Simulation summary

HSE06 hybrid DFT gives the (110) surface plane of monoclinic InSnI3 [C2/m, #12] (12.9 Å slab) a calculated VBM–CBM gap of 2.44 eV.
DFT (PBEsol) predicts that orthorhombic YZn4Ga2 [Cmmm, #65] has a calculated VBM–CBM gap of 0.00 eV.
HSE06 hybrid DFT gives the (10-10) surface of Hg2NbF6 [P-31m] (8.7 Å film) a calculated VBM–CBM gap of 0.00 eV.
HISS predicts that the (11-20) surface plane of trigonal ordered Sr0.5Ca0.5CuP [P-3m1, #164] (8.0 Å slab) has a calculated VBM–CBM gap of 1.60 eV.